First-principles data

According to r²SCAN+rVV10, CuC3NH4I in P-1, triclinic has a nearest neighbours (H–C) of 1.08 Å, a nearest neighbours (N–C) of 1.34 Å, a nearest neighbours (N–Cu) of 1.99 Å and a nearest neighbours (Cu–I) of 2.60 Å. At the HSE06 level, K2H4TeO6 in C2/c, monoclinic shows a computed band gap of 4.9 eV. At the r2SCAN level, InRhIrO6 in P-31c, trigonal shows a resistivity times mean free path along worst axis of 107 ×10⁻¹⁶ Ω m² and a spin polarisation of current of -100 %. According to r²SCAN+rVV10, C10H12CdCl2CuN4O7 in P-1 has an electrons per atom (filled shells, Cl 3p) of 5.7 and a band centre from the valence band top (filled shells, Cl 3p) of -1.32 eV.